Simulation summary

Q: What does rev-vdW-DF2 give for Si2H6 adsorbed on a Rh(111) slab already carrying 2.5 Me-amd per nm² (1.57 nm² cell, Me-amd: N,N'-dimethylacetamidinate) (remark: it may split as it lands)?
A: The Si–H bond length in the adsorbate is 1.49 Å and the length of the Si–Si bond in the adsorbed state is 2.35 Å.